With r2SCAN, we obtain for ZnIn2S4 (space group I-42m) a shear modulus of 21.2 GPa, a Young's modulus of 54.0 GPa, a Poisson ratio of 0.27, a density of 4.13 g/cm³, a hydrostatic bulk modulus of 39.3 GPa and a universal anisotropy index of 1.3. As measured, ZnIn2S4 ((III)a layered polytype, R3m) has a density of 4.42 g/cm³.
Calculations on tetragonal Pd4Ca2Sb3As (space group P-4m2) with r2SCAN yield a states at the Fermi level per eV per atom of its element (Ca 3d) of 0.27, a states at the Fermi level per eV per atom of its element (Pd 4d) of 0.27, a states at the Fermi level per eV per atom of its element (Sb 5s) of 0.048, a states at the Fermi level per eV per atom of its element (Sb 5p) of 0.46, a states at the Fermi level per eV per atom of its element (As 4s) of 0.038 and a states at the Fermi level per eV per atom of its element (As 4p) of 0.42.